| Compound | Space group | Case | Theory | Remark | Result |
|---|---|---|---|---|---|
| K3Cl2Br | Immm | (001) surface, 6.9 Å film | PBE+D3 | - | conduction band minimum below the vacuum level 1.56 eV |
| NbC | F-43m | neutral H interstitial, 32-atom cell | LDA | - | electronic DOS in a window of about ±0.4 eV centered on the Fermi energy 0.489 states/eV per atom |
| SiGe | Cm | neutral Ge vacancy (site 2 of 6), 36-atom cell, Ge-rich | LDA | - | energy of formation 3.07 eV |
| cubic magnesium cobalt sulfide | No. 227 | - | PBEsol | - | lattice parameter a 9.665 angstrom |
| Al4In2P2As3Sb | Cm | - | PET-MAD-S 1.6 (machine-learned potential) | - | formation energy from the elements -0.48 eV/atom |
| rhombohedral Ga₂SeTe | No. 160 | freestanding sheet, 3 ML | r2SCAN+D3(BJ) | doubtful | IP 4.60 eV |
| orthorhombic GePt₂Si | No. 51 | - | PBEsol | - | electronic DOS in a window of about ±0.2 eV centered on the Fermi energy 0.183 states/eV per atom |
| trigonal AsIn₃P₂ | No. 156 | - | HSE06@PBE | - | calculated band-gap energy 1.06 eV |